Computed values

gaseous CrO2(OtBu)2
functional: PBE0-D3(BJ)
dipole moment: 3.49 D
HOMO energy: -8.16 eV
calculated HOMO-LUMO gap: 5.21 eV
zero-point energy: 682.1 kJ/mol
standard entropy at 298 K: 528 J/(mol K)
harmonic wavenumber of the strongest infrared band: 969 cm-1

gaseous Ir(C5Me5), name: (pentamethylcyclopentadienyl)iridium
functional: ωB97M-V without VV10//ωB97X-D3(BJ)
remark: a ground state's spin is unsure
dipole moment: 2.17 D

two-atom system of uncharged Ca and Cs in free space, lowest-lying state found, taken as positive with the positive pole at Cs
functional: scalar-relativistic r2SCAN
dipole moment (2 Å apart): 1.33 D
dipole moment (2.2 Å apart): 2.77 D
dipole moment (2.4 Å apart): 4.26 D
dipole moment (2.6 Å apart): 5.26 D
dipole moment (2.8 Å apart): 5.84 D
dipole moment (3 Å apart): 6.18 D

gaseous GaC5H12N, the monomer of Ga2(C5H10N)2H4 (C5H10N has SMILES C1CC[N-]CC1), from the crystal with space group P21/c, 2 formula units per primitive cell
functional: rev-vdW-DF2
dipole moment: 1.10 D
lowest harmonic wavenumber: 72 cm-1

gaseous AlMe, name: methylaluminium
functional: ωB97M-V without VV10//ωB97X-D3(BJ)
dipole moment: 0.41 D

gaseous Sn(dmae)2, dmae: 2-dimethylaminoethoxo
functional: PBE0-D3(BJ)
dipole moment: 0.01 D
HOMO energy: -5.58 eV
calculated HOMO-LUMO gap: 5.37 eV
zero-point energy: 759.7 kJ/mol
standard entropy at 298 K: 524 J/(mol K)
harmonic wavenumber of the strongest infrared band: 2993 cm-1

gaseous PtH(CH3)2(cod)I, cod: 1,5-cyclooctadiene
functional: ωB97X-D3(BJ)
remark: a species has a lower, rearranged form
dipole moment: 6.86 D

gaseous GaH(C2H5)2
functional: ωB97X-D3(BJ)
dipole moment: 0.68 D

gaseous NbHCl4
functional: ωB97X-D3(BJ)
dipole moment: 0.23 D

gaseous MoF6
functional: PBE0-D3(BJ)
dipole moment: 0.00 D
HOMO energy: -12.72 eV
calculated HOMO-LUMO gap: 7.16 eV
zero-point energy: 38.1 kJ/mol
standard entropy at 298 K: 349 J/(mol K)

two-atom system of uncharged As and Sr in free space, lowest-lying state found, taken as positive with the positive pole at Sr
functional: scalar-relativistic r2SCAN
dipole moment (0.7 Å apart): 3.30 D
dipole moment (0.8 Å apart): 3.59 D
dipole moment (0.9 Å apart): 3.79 D
dipole moment (1 Å apart): 3.91 D
dipole moment (1.1 Å apart): 4.01 D
dipole moment (1.2 Å apart): 0.77 D

gaseous Hf(iPr)(NMe2)3
functional: PBE0-D3(BJ)
dipole moment: 1.50 D
HOMO energy: -5.83 eV
calculated HOMO-LUMO gap: 5.51 eV
zero-point energy: 881.4 kJ/mol
standard entropy at 298 K: 629 J/(mol K)
harmonic wavenumber of the strongest infrared band: 2971 cm-1

two-atom system of uncharged Sr and Pt in free space, lowest-lying state found, taken as positive with the positive pole at Pt
functional: scalar-relativistic r2SCAN
dipole moment (0.8 Å apart): -4.36 D
dipole moment (0.9 Å apart): -3.81 D
dipole moment (1 Å apart): -4.14 D
dipole moment (1.1 Å apart): -4.63 D
dipole moment (1.2 Å apart): -5.08 D
dipole moment (1.3 Å apart): -5.41 D

two-atom system of uncharged K and Cd in free space, lowest-lying state found, taken as positive with the positive pole at Cd
functional: scalar-relativistic r2SCAN
dipole moment (2 Å apart): -6.84 D
dipole moment (2.2 Å apart): -6.85 D
dipole moment (2.4 Å apart): 0.61 D
dipole moment (2.6 Å apart): 0.13 D
dipole moment (2.8 Å apart): -0.35 D
dipole moment (3 Å apart): -0.79 D

two-atom system of uncharged Tc and Os in free space, lowest-lying state found, taken as positive with the positive pole at Os
functional: scalar-relativistic r2SCAN
dipole moment (0.8 Å apart): -1.68 D
dipole moment (0.9 Å apart): -1.90 D
dipole moment (1 Å apart): -2.00 D
dipole moment (1.1 Å apart): -1.45 D
dipole moment (1.2 Å apart): -0.81 D
dipole moment (1.3 Å apart): -0.64 D

gaseous BH(NEtMe), name: (ethylmethylamido)hydridoboron
functional: ωB97M-V without VV10//ωB97X-D3(BJ)
dipole moment: 2.42 D